{"formula": "NaCuTe", "sg": "#129", "xc": "HSE06", "calculated minimum direct band gap [eV]": 1.74}
{"formula": "Ta5Si2Sb", "sg": "I4/mcm", "case": "(001) surface", "xc": "r2SCAN+rVV10", "surface energy [J/m^2]": 2.32}
{"formula": "strontium hydroxide bromide", "sg": "#12", "xc": "r²SCAN", "hydrogenic donor binding energy [meV]": 178.42, "orbit radius of a donor electron in the hydrogenic model [Å]": 6.8, "static dielectric constant for point-charge screening": 6.5}
{"formula": "NaNi3O6", "sg": "#8", "xc": "r2SCAN+U", "mass per unit volume [g/cm^3]": 4.26}
{"formula": "WS2 containing 10^20 Ta atoms/cm³, grown at 900 °C and anion richness 0 (0 = anion-poor, 1 = anion-rich)", "xc": "Our DFT code (r2SCAN)", "log₁₀(p/cm⁻³)": 20.00, "acceptor level above the valence band maximum [eV]": 0.110, "supersaturation of the dopant [eV]": -0.404}
{"formula": "junction formed from 60 nm of Si containing 4×10²⁰ As atoms/cm³ over 5×10¹⁸ B atoms/cm³ by a drive-in of 5 s at 1150 °C with the interstitial density multiplied by 3", "xc": "VASP (r2SCAN) with the Fermi model", "drive-in distance [nm]": 68.6, "R_sheet [Ω/sq]": 84.7, "slope of the dopant profile at the junction [nm/decade]": 10.9, "active dopant conc. (surface) [10¹⁹ cm⁻³]": 16.5}
{"formula": "ZrCuAl5", "sg": "#123", "xc": "r²SCAN", "atomic volume [Å^3/atom]": 16.6}
{"formula": "Ni2GaGe2Sb", "sg": "#166", "xc": "r²SCAN", "atomic volume [Å^3/atom]": 17.2}
{"formula": "Rb2Pt3CdTl4", "sg": "#191", "xc": "r²SCAN", "mass per unit volume [g/cm^3]": 7.51, "E_coh [eV atom⁻¹]": 3.05, "DOS at EF [per eV per atom]": 0.344}
{"formula": "+1.2%-strained Ga3InAs4", "xc": "PBEsol", "energy above the parent binary compounds [meV atom⁻¹]": 17.3}
{"formula": "monoclinic NiCo2Se4", "sg": "C2/m", "xc": "r²SCAN", "mass per unit volume [g/cm^3]": 7.00, "formation energy ΔEcp relative to the most competing phases [meV atom⁻¹]": 53, "E_coh [eV atom⁻¹]": 3.77, "DOS at EF [per eV per atom]": 0.33}
{"formula": "GaAs containing 10^18.5 Zn atoms/cm³, grown at 520 °C and anion richness 0.5 (0 = anion-poor, 1 = anion-rich)", "xc": "Our DFT code (r2SCAN)", "remark": "in holes, at the solubility limit", "base-10 logarithm of the doping limit per cm³": 20.22}
{"formula": "hcp osmium", "case": "(10-11)-oriented surface", "xc": "PBE", "surface energy [J/m^2]": 3.47}
{"formula": "NiPtAl2", "sg": "#4", "xc": "r²SCAN", "mass per unit volume [g/cm^3]": 9.56, "formation energy ΔEcp relative to the most competing phases [meV atom⁻¹]": 27, "E_coh [eV atom⁻¹]": 5.24, "DOS at EF [per eV per atom]": 0.21}
{"formula": "YLF", "sg": "#88", "xc": "r2SCAN+rVV10", "ΔEf [eV atom⁻¹]": -4.09}
{"formula": "Ba2NiSi3", "sg": "P-62m", "case": "(10-10) surface, no spin", "xc": "r²SCAN", "electron work function [eV]": 2.22}